Simulation summary

According to GLLB-SC, ordered Si0.5Ge0.5 in Ama2, no. 40 has a calculated E_g (direct) of 0.781 eV. At the PBE0@PBE level, ordered InSe0.5S0.5 in R3m, no. 160 shows a calculated E_g (direct) of 1.762 eV.